Simulation summary

compound, space group, system, theory, remark, E_surf [J/m²], experiment
InAl2P2As, P63mc, "(10-10) surface, 6.9 Å film", PET-OMat-S (machine-learned potential), -, 0.54, -
(100)-oriented SrHN surface, I4mm, 9.4 Å slab, optB88-vdW, -, 0.98, -
Ca3Ag2, P4/mbm, "(100) surface, 12.0 Å film", PET-OMat-S (machine-learned potential), -, 0.55, -
(010)-oriented Pb4SnSe2Te3 surface, C2/m, 4.4 Å slab, SevenNet-l3i5 (machine-learned potential), -, 0.14, -
(001)-oriented ZrCrB surface, P4/nmm, 6.7 Å slab, r²SCAN, -, 1.77, -
(010)-oriented Zr2CoGa surface, P2_1/m, 5.6 Å slab, PET-OMat-S (machine-learned potential), -, 1.73, -
(010)-oriented CuAlSTe surface, Cc, 7.9 Å slab, HSE, -, 0.41, -
(10-11)-oriented RuRh surface, P-3m1, 9.0 Å slab, HISS, doubtful: it includes the strain energy of another functional's geometry, 3.21, -
Cs2SnCl2At2, I4/mmm, "(100) surface, 5.6 Å film", r²SCAN, -, 0.12, -
(110)-oriented Pt2Pd2Sn surface, C2/m, 10.2 Å slab, r²SCAN, -, 1.74, -
stishovite (SiO2), P4_2/mnm, "(001)-oriented surface, 9.4 Å slab", HSE, -, 2.86, SiO2 (phase not stated): mean surface energy = 0.287 J/m²
HfTaC2, P4/nmm, "(110) surface, 4.5 Å film", SG4, doubtful: it includes the strain energy of another functional's geometry, 2.14, -
(101)-oriented TaWSi4 surface, P4/mmm, 12.0 Å slab, WC, doubtful: it includes the strain energy of another functional's geometry, 2.37, -
(010)-oriented CaBiO2Cl surface, P2_1/m, 6.1 Å slab, vdW-DF3-opt1, doubtful: it includes the strain energy of another functional's geometry, 0.72, -
RbAuSe, Cmcm, "(100) surface, 6.8 Å film", GGA-PBEsol, -, 0.17, -
SrCu3Ge2, C2/m, "(110) surface, 7.8 Å film", r²SCAN, -, 1.09, -